Compound & Functional & W$_{sep}$ [J m⁻²] & Shortest interatomic distance across the interface [Å] & Work function of the film minus that of the substrate [eV] \\
\hline
Cmcm Zr3AlN(010) on Im-3m W(100), fit 4 & r²SCAN+rVV10 & 4.37 & 2.72 & -0.452 \\